First-principles data

Nb-Mo-Al compound Nb6Mo5Al (space group Immm, #71), (001)-oriented surface, 13.6 Å thick layer
functional: r2SCAN
average nearest-neighbor distance ⟨dNN⟩: 2.721 Å
geometric slab thickness excluding atomic radii: 11.36 Å
minimum interatomic distance: 2.628 Å

Cd3Hg2SeTe4 (space group R3m, #160), As_Te center (next to 1 Cd and 3 Hg), site fraction 1/16
functional: SevenNet-0 (machine-learned potential)
substitution energy: 0.61 eV